Calculated properties

Sc5C3N (P63mc, #186) by PET-MAD-S 1.6 (machine-learned potential) → single-crystal elastic constant C44 77.58 GPa, isotropic Poisson ratio (VRH) 0.300, aggregate compressional wave velocity VP 7.626 km s⁻¹, S-wave velocity of the polycrystalline material 4.077 km s⁻¹, elastic-constant Debye temperature TD 542.8 K
Ti4CoCuAl4 (Amm2, #38) by DFT (LDA) → average volume per atom 14.1 Å³/atom
KLuSe2 (P-3m1, #164) by DFT-r2SCAN → E_f -1.96 eV/atom
HfZn3 (Pm-3m) by r2SCAN+SOC → electronic density of states near the Fermi level (within about 0.2 eV) 0.567 states/eV per atom, Fermi velocity averaged over the Fermi surface 5.051 10⁵ m/s
Mg2CuGaSe4 (I-42m), on the lattice of Mg2CuGaS4 by DSH → theoretical smallest valence-to-conduction band gap at the same k-point 3.479 eV
ordered In0.5Al0.25Ga0.25Sb0.25As0.75 (Cm, #8) by DFT-HSE06 → theoretical energy gap 0.80 eV
LaZn (R-3m, #166) by DFT-r2SCAN → electronic density of states near the Fermi level (within about 0.4 eV) 0.930 states/eV per atom
KSbO2 (C2/c) by DFT-HSE06 → theoretical energy gap 3.04 eV
AlAsO4 (P3121) by DFT-r2SCAN → theoretical energy gap 5.02 eV
ordered Zn2PI0.5Br0.5 (I-4, #82) by HLE17 → conduction-band effective mass 0.22 m_e
InGa3As2Sb2 (R3m), +1.5% biaxial strain in the (11-20) plane by DFT-HSE06 → average volume per atom 28.0 Å³/atom
tetragonal diiron boride (I4/mcm, #140), under an applied pressure of 16 GPa by MACE-MPA-0 (machine-learned potential) → wavenumber of the lowest-lying optical phonon at the Brillouin zone centre (negative if imaginary) 95.43 cm^-1